Simulation summary

* Ag$_{2}$HgGeTe$_{4}$ in I$\bar{4}$2m, tetragonal, (001)-oriented surface: r2SCAN+rVV10 ionisation energy 5.1 eV
* CuBeO$_{2}$ in P4$_{1}$2$_{1}$2, tetragonal: r2SCAN+U energy gain of the most stable altermagnetic configuration over the lowest non-altermagnetic one -8.8 meV per magnetic atom
* Sc$_{3}$HfH$_{8}$ in Cmmm, orthorhombic: DFT (r2SCAN) magnetic moment per atom 0.0 μB per atom
* LiCu$_{2}$O$_{2}$ in Pnma, orthorhombic: r2SCAN+U spin-spiral energy gain over the lowest collinear state 0.9 meV per magnetic atom, spin rotation per unit length along the spiral propagation direction 363 ° per nm, spin-spiral wavelength λ 10 Å, spin-spiral turn angle between the closest neighbors that turn, measured from collinear alignment 50 deg
* Fe4GaS8 in F-43m, (100) surface: DFT (r2SCAN) work function 5.5 eV
* CsSrI$_{3}$ in Cmcm, orthorhombic: SCAN volume per atom 48 Å3/atom
* ordered Sr$_{0.5}$Ca$_{0.5}$AuAs in P$\bar{6}$m2, hexagonal: G0W0 from HSE06 with spin-orbit coupling energy margin of the topological classification (G0W0) 0.16 eV
* Y$_{3}$MgSn$_{2}$ in P4$_{2}$/mmc, tetragonal: DFT (r2SCAN) (remark: the magnetic order is undecided) magnetic moment per atom 0.0 μB per atom
* ordered Hf$_{0.5}$Ti$_{0.5}$F$_{3}$ in Fm$\bar{3}$m, cubic: r2SCAN+U maximum atomic magnetic moment μ$_{max}$ 1.41 μ_B, μ_0M_s 0.00 T, energy advantage of parallel spin alignment over the best alternative arrangement -2 meV per magnetic atom
* ZrTi2Ni3As in Cmmm: DFT (r2SCAN) calculated E$_{g}$ 0.0 eV
* Sc2GaP in Cmcm: DFT (r2SCAN) mass per unit volume 4.06 g/cm^3, formation energy with respect to competing phases 8 meV per atom, cohesive energy 4.75 eV atom⁻¹, N(E$_{F}$) 0.47 per eV per atom
* LiCo(SCN)4 in P2/m: r2SCAN+rVV10 mass per unit volume 2.30 g/cm^3, cohesive energy 4.89 eV atom⁻¹
* MgFe$_{4}$P$_{2}$ in Pnnm, orthorhombic, (211)-oriented surface: DFT (r2SCAN) surface energy per unit area 1.5 J m-2
* ScMgGeP3 in R3m: r2SCAN+rVV10 mass per unit volume 3.10 g/cm^3, cohesive energy 4.16 eV atom⁻¹, N(E$_{F}$) 0.125 per eV per atom
* MnSbO$_{4}$ in I4$_{1}$md, tetragonal: DFT (r2SCAN) magnetic moment per atom 0.7 μB per atom
* ZrV2S5 in C2/m: r2SCAN+rVV10 volume per atom 18 Å3/atom
* YTi4N5 in R-3m: DFT (r2SCAN) ΔE$_{f}$ -1.8 eV atom⁻¹
* Hf2Ni9Sn in P4/mmm, double counting: fixed, bands: pbesol, kelvin: 600: PBEsol+DMFT at 600 K with a fixed double counting, paramagnetic E$_{g}$ (DMFT, paramagnetic) 0.0 eV, mass enhancement m*/m from DFT+DMFT 1.24, DMFT-calculated electronic heat capacity coefficient per f.u. 5.4 mJ/(mol K²), maximum persistent local moment μ$_{loc}$ (one Cartesian component, paramagnetic DMFT) 0.04 μ_B, largest unscreened (instantaneous) local moment along one axis within DMFT 1.01 μ_B
* CuScSnS$_{3}$ in Cmc2$_{1}$, orthorhombic: DFT (r2SCAN) r2SCAN-calculated ε$_{inf}$ 10.35
* TaNb$_{2}$Se$_{5}$ in P2$_{1}$/c, monoclinic: r2SCAN+rVV10 mass per unit volume 7.42 g/cm^3, formation energy with respect to competing phases -2 meV per atom, cohesive energy 5.43 eV atom⁻¹, N(E$_{F}$) 0.39 per eV per atom
* ZnHfRuO$_{6}$ in P321, trigonal: DFT (r2SCAN) volume per atom 11 Å3/atom
* ordered HfNbMn$_{3}$Ga$_{0.5}$Al$_{0.5}$ in P3m1, trigonal: DFT (r2SCAN) ΔE$_{f}$ -0.2 eV atom⁻¹
* BaSr$_{3}$Pt$_{5}$ in Cmcm, orthorhombic: DFT (r2SCAN) mass per unit volume 9.53 g/cm^3, formation energy with respect to competing phases 88 meV per atom, cohesive energy 4.82 eV atom⁻¹, N(E$_{F}$) 0.33 per eV per atom
* Ga4Al2Te3S3 in Cm: evGW0 calculated E$_{g}$ 1.9 eV
* TaV$_{2}$In in Pm$\bar{3}$m, cubic: DFT (r2SCAN) mass per unit volume 9.62 g/cm^3, formation energy with respect to competing phases 10 meV per atom, cohesive energy 5.03 eV atom⁻¹
* PdGeSb$_{2}$S$_{6}$ in C2, monoclinic: r2SCAN+rVV10 volume per atom 27 Å3/atom
* Zn$_{4}$SiN$_{4}$ in Cmcm, orthorhombic: DFT (r2SCAN) magnetic moment per atom 0.0 μB per atom
* TaRhCu in I4mm, tetragonal, (001)-oriented surface: DFT (r2SCAN) surface energy per unit area 2.3 J m-2
* Sr$_{3}$Nb$_{2}$O$_{8}$ in R$\bar{3}$m, rhombohedral: r2SCANh (remark: the crystal is unstable) −ΔE$_{rxn}$ with Si(s) 2.62 eV per Si atom
* Fe$_{7}$Al in C2/m, monoclinic, (021)-oriented surface: DFT (r2SCAN) surface energy per unit area 2.6 J m-2
* CsClO$_{4}$ in I$\bar{4}$, tetragonal: DFT (r2SCAN) mass per unit volume 3.36 g/cm^3, formation energy with respect to competing phases 45 meV per atom, cohesive energy 2.95 eV atom⁻¹ [experiment: CsClO4 (Pnma): density = 3.33 g/cm³ (277 K)]
* perovskite LaNiO$_{3}$ in R$\bar{3}$c, rhombohedral: DFT (r2SCAN) energy released on O$_{2}$ uptake 0.00 eV per molecule, first-step gravimetric O$_{2}$ capacity 0.0 %